Computed values

1. monoclinic YSc₂InN₄ (space group P2/m): r2SCAN V/N 12.6 Å3/atom
2. ordered TiS₀.₅Se₁.₅, nanosheet: PBE mean density of states in a window of roughly ±0.2 eV centred on E_F 0.247 states/eV per atom
3. PdO (space group F-43m): TPSS calculated energy gap 0.00 eV [experiment: PdO (P42/mmc): band gap 1.0 eV]
4. rhombohedral Sb₁₀Te₃ (space group R3̄m), +3% equibiaxial strain in (0001): PBEsol mean density of states in a window of roughly ±0.4 eV centred on E_F 0.239 states/eV per atom, E_strain 13.87 meV per atom, mean in-plane normal stress in the tension-positive convention 2.402 GPa